(0001) hexagonal CrSi<sub>2</sub> surface, d<sub>slab</sub> = 4.2 Å | BLYP (remark: doubtful: it includes the strain energy of another functional's geometry) | γ<sub>surf</sub> 1.21 J m⁻²
Lu2Si2O7 (C2/m), (110) surface, 15.8 Å film | GGA-PBE (remark: doubtful: it includes the strain energy of another functional's geometry) | γ<sub>surf</sub> 0.96 J m⁻²
(10-10) wurtzite AlN surface (P6<sub>3</sub>mc), d<sub>slab</sub> = 13.5 Å | MACE-MPA-0 (machine-learned potential) | γ<sub>surf</sub> 2.01 J m⁻²
(11-20) 6R-CaSi<sub>2</sub> surface (R-3m), d<sub>slab</sub> = 9.7 Å | PBE+D3(BJ) (remark: doubtful: it includes the strain energy of another functional's geometry) | γ<sub>surf</sub> 1.20 J m⁻²
(11-20) AlAs<sub>3</sub>Ga<sub>2</sub> surface (P3m1), d<sub>slab</sub> = 8.0 Å | PBE+D3(BJ) (remark: doubtful: it includes the strain energy of another functional's geometry) | γ<sub>surf</sub> 0.85 J m⁻²
(11-20) AuNiSn<sub>2</sub> surface (P-3m1), d<sub>slab</sub> = 8.3 Å | GGA-PBE | γ<sub>surf</sub> 0.86 J m⁻²
(100) Mo<sub>3</sub>Nb<sub>2</sub> surface (C2/m), d<sub>slab</sub> = 13.0 Å | MACE-MPA-0 (machine-learned potential) | γ<sub>surf</sub> 3.02 J m⁻²
(0001) omega-phase Ti surface, d<sub>slab</sub> = 6.5 Å | PET-MAD-S 1.6 (machine-learned potential) | γ<sub>surf</sub> 2.22 J m⁻² [experiment: Ti (phase not stated): mean surface energy = 1.7 J/m² (high temperature, printed temperature unit doubtful)]